At the r2SCAN level, B6O3N4 in P31m, no. 157 shows an electronic permittivity by r2SCAN of 3.24.

According to r2SCAN+rVV10, a (102) slab of NaNO3 in Pnma, no. 62 has a surface energy of 0.27 J/m².

According to r2SCAN, ZnIr2Mg2 in Immm, no. 71 has a shear modulus of 44 GPa and a Young's modulus of 118 GPa.

According to HSE06, ThMo2O8 in P4/mcc has a theoretical least direct gap of 5.09 eV and a theoretical band gap with spin-orbit coupling of 4.97 eV.